Simulation summary

PBEsol predicts that intermetallic TiNi₅Al₄ (space group P4/mmm, #123) has a formation energy of -0.62 eV atom⁻¹.

PBEsol predicts that RbCaAuS2 (space group Cmme) has a formation energy of -1.23 eV atom⁻¹.

MS1 predicts that In₃Ga₂Tl₂P₇ (indium gallium thallium phosphide) (space group R3m, #160) (remark: doubtful: it includes the strain energy of another functional's geometry) has a formation energy of -0.12 eV atom⁻¹.

r2SCAN+SOC predicts that InCu2Bi (space group Pmmn) (remark: doubtful: it includes the strain energy of another functional's geometry) has a formation energy of 0.08 eV atom⁻¹.

TM gives intermetallic IrCuAl₂ (space group P6₃mc, #186) a formation energy of -0.46 eV atom⁻¹.

HSE06 gives La₂RhSe (lanthanum rhodium selenide) (space group P4/mmm, #123) a formation energy of -1.45 eV atom⁻¹.

MACE-MPA-0+D3(BJ) (machine-learned potential) predicts that InSbSe₃ (space group Cmc2₁, #36) has a formation energy of -0.41 eV atom⁻¹.

PBEsol gives Zr₃NbN₂ (zirconium niobium nitride) (space group Amm2, #38) a formation energy of -1.28 eV atom⁻¹.

PBEsol gives CaPtMnSi2 (space group I-4m2) a formation energy of -0.72 eV atom⁻¹.

RPA@r2SCAN predicts that KLiS (potassium lithium sulfide) (space group P6̄m2, #187) (remark: doubtful: it includes the strain energy of another functional's geometry) has a formation energy of -1.43 eV atom⁻¹.

r2SCAN gives SrCa₂Zr₃N₆ (strontium calcium zirconium nitride) (space group C2/m, #12) a formation energy of -1.69 eV atom⁻¹.

HSE06 predicts that CuAlBr4 (space group I-4) (remark: doubtful: it includes the strain energy of another functional's geometry) has a formation energy of -1.09 eV atom⁻¹.

PBEsol predicts that intermetallic IrCuPt₄ (space group I422, #97) has a formation energy of 0.29 eV atom⁻¹.

WC gives KSbO₂ (space group C2/c, #15) (remark: doubtful: it includes the strain energy of another functional's geometry) a formation energy of -1.55 eV atom⁻¹.

r2SCAN gives MgCuPdZn (space group F-43m) a formation energy of -0.36 eV atom⁻¹.

WC gives CsRbTe (cesium rubidium telluride) (space group F4̄3m, #216) a formation energy of -1.17 eV atom⁻¹.

HSE06 gives intermetallic NbFeIr₆ (space group P6̄m2, #187) (remark: not the ground state) a formation energy of -0.44 eV atom⁻¹.

N12 predicts that Ba₃Se₂Te (space group P3̄m1, #164) has a formation energy of -1.81 eV atom⁻¹.

r2SCAN+SOC predicts that intermetallic PtPd₂Al (space group Fmmm, #69) has a formation energy of -0.66 eV atom⁻¹.

HSE06 gives RbAgF₅ (rubidium silver fluoride) (space group C2/m, #12) (remark: doubtful: it relaxed to a cell whose proportions differ from the given one's by over 8%) a formation energy of -1.43 eV atom⁻¹.

optB86b-vdW predicts that intermetallic Ba₃Li₂Zn (space group P4/mmm, #123) (remark: doubtful: it includes the strain energy of another functional's geometry) has a formation energy of -0.05 eV atom⁻¹.

r2SCAN gives RbCdAs (rubidium cadmium arsenide) (space group P4/nmm, #129) a formation energy of -0.54 eV atom⁻¹.

r2SCAN gives Ga₄PAs₂Sb (space group Amm2, #38) a formation energy of -0.37 eV atom⁻¹.

HSE06 gives intermetallic Zr₃Mo (space group Cmmm, #65) (remark: doubtful: it includes the strain energy of another functional's geometry) a formation energy of 0.10 eV atom⁻¹.